Computed values

Calculations on tantalum ruthenium carbide (TaRuC) (P6̄2m) with r²SCAN yield a density of 13.89 g/cc, a mean nearest-neighbour distance of 2.329 angstrom, an a-axis length of 6.063 angstrom, a unit-cell parameter c of 3.312 angstrom and a mean bond length between the Ta site and its 11 nearest neighbours of 2.604 angstrom.
Calculations on Zn₂TiO₄ (zinc orthotitanate) (P3̄m1) with HSE yield a density of 4.987 g/cc, a mean nearest-neighbour distance of 1.885 angstrom, an a-axis length of 6.052 angstrom, a unit-cell parameter c of 5.094 angstrom and a mean bond length between the Zn site and its 6 nearest neighbours of 2.153 angstrom. Experiment gives Zn2TiO4 (spinel, Fd-3m) a density of 5.12 g/cm³.
With HSE, we obtain for barium strontium oxide (BaSr₃O₃) (R3m) a density of 3.858 g/cc, a mean nearest-neighbour distance of 2.442 angstrom, an a-axis length of 8.216 angstrom, a unit-cell parameter c of 9.899 angstrom, an average distance between Ba and its 3 nearest neighbours of 2.548 angstrom and an average distance between Sr and its 3 nearest neighbours of 2.429 angstrom.
Calculations on BiZnO₂I (I4mm) with HSE yield a density of 7.109 g/cc, a mean nearest-neighbour distance of 2.377 angstrom, an a-axis length of 3.928 angstrom, a unit-cell parameter c of 13.12 angstrom and a mean bond length between the Zn site and its 4 nearest neighbours of 2.043 angstrom.
With GGA-PBEsol, we obtain for intermetallic BaLa (P6̄m2) a density of 5.429 g/cc, a mean nearest-neighbour distance of 3.885 angstrom, an a-axis length of 3.885 angstrom, a unit-cell parameter c of 6.465 angstrom and a mean bond length between the La site and its 12 nearest neighbours of 3.910 angstrom.
Calculations on intermetallic Au₂Cu (I4/mmm) with r²SCAN yield a density of 16.26 g/cc, a mean nearest-neighbour distance of 2.676 angstrom, an a-axis length of 2.889 angstrom, a unit-cell parameter c of 11.20 angstrom and a mean bond length between the Cu site and its 12 nearest neighbours of 2.747 angstrom.
Calculations on cadmium palladium platinum hydride (Cd₂PdPtH₈) (C2/m) with r²SCAN yield a density of 7.406 g/cc, a mean nearest-neighbour distance of 1.709 angstrom, an a-axis length of 8.992 angstrom, a lattice parameter b of 4.666 angstrom, a unit-cell parameter c of 6.006 angstrom and a conventional-cell β of 108.0 deg.
With r2SCAN+rVV10, we obtain for ordered SnSe₁.₅Te₀.₅ (P6̄m2) a density of 6.383 g/cc, a mean nearest-neighbour distance of 2.866 angstrom, an a-axis length of 3.893 angstrom, a unit-cell parameter c of 23.87 angstrom and a mean bond length between the Sn site and its 6 nearest neighbours of 2.872 angstrom.
Calculations on ordered Hf₁.₂₅Zr₀.₇₅S (Cm) with r²SCAN yield a density of 9.101 g/cc, a mean nearest-neighbour distance of 2.589 angstrom, an a-axis length of 12.00 angstrom, a lattice parameter b of 6.924 angstrom, a unit-cell parameter c of 5.685 angstrom and a conventional-cell β of 90.04 deg.
Calculations on intermetallic TiNbMoIr (F4̄3m) with r²SCAN yield a density of 11.34 g/cc, a mean nearest-neighbour distance of 2.733 angstrom, an a-axis length of 6.311 angstrom and a mean bond length between the Ir site and its 8 nearest neighbours of 2.733 angstrom.
With r²SCAN, we obtain for intermetallic PtRh (P4/mmm) a density of 17.07 g/cc, a mean nearest-neighbour distance of 2.736 angstrom, an a-axis length of 2.739 angstrom, a unit-cell parameter c of 3.865 angstrom and a mean bond length between the Rh site and its 12 nearest neighbours of 2.737 angstrom.
Calculations on intermetallic Ta₅Pt (Cmmm) with r²SCAN yield a density of 17.48 g/cc, a mean nearest-neighbour distance of 2.818 angstrom, an a-axis length of 4.583 angstrom, a lattice parameter b of 9.960 angstrom, a unit-cell parameter c of 4.577 angstrom and a mean bond length between the Pt site and its 8 nearest neighbours of 2.824 angstrom.
Calculations on Hf2NbAu (P4/mmm) with r²SCAN yield a density of 13.78 g/cc, a mean nearest-neighbour distance of 2.927 angstrom, an a-axis length of 3.406 angstrom, a unit-cell parameter c of 6.719 angstrom and a mean bond length between the Hf site and its 14 nearest neighbours of 3.131 angstrom.
Calculations on Y3Ir2CuAl3 (P-62m) with r²SCAN yield a density of 7.784 g/cc, a mean nearest-neighbour distance of 2.725 angstrom, an a-axis length of 6.940 angstrom, a unit-cell parameter c of 4.070 angstrom and a mean bond length between the Ir site and its 9 nearest neighbours of 2.845 angstrom.
With r²SCAN, we obtain for K₂FrI₂Cl (Cm) a density of 3.639 g/cc, a mean nearest-neighbour distance of 3.428 angstrom, an a-axis length of 26.38 angstrom, a lattice parameter b of 4.987 angstrom, a unit-cell parameter c of 8.674 angstrom and a conventional-cell β of 109.2 deg.
With r²SCAN, we obtain for hafnium tungsten vanadium carbide (Hf₂W₃VC₆) (P3m1) a density of 13.28 g/cc, a mean nearest-neighbour distance of 2.182 angstrom, an a-axis length of 3.124 angstrom, a unit-cell parameter c of 15.26 angstrom and a mean bond length between the W site and its 6 nearest neighbours of 2.192 angstrom.